- the gas-phase reaction B(NMe2)(OH)2 → B(OH)2 + NMe2: a collision-limit estimate on ωB97M(2)//PBE0-D3(BJ) (remark: not checked against measurements) log10 of an upper bound on the high-pressure rate constant in s⁻¹ (200 °C) -34.9, log10 of an upper bound on the high-pressure rate constant in s⁻¹ (300 °C) -25.4, log10 of an upper bound on the high-pressure rate constant in s⁻¹ (400 °C) -18.8
- gas-phase reaction WBr → W + Br: a collision-limit estimate on r2SCAN-D4//PBE0-D3(BJ) (remark: not checked against measurements; a ground state's spin is unsure) log10 of an upper bound on the high-pressure rate constant in s⁻¹ (200 °C) -24.1, log10 of an upper bound on the high-pressure rate constant in s⁻¹ (300 °C) -17.5, log10 of an upper bound on the high-pressure rate constant in s⁻¹ (400 °C) -12.7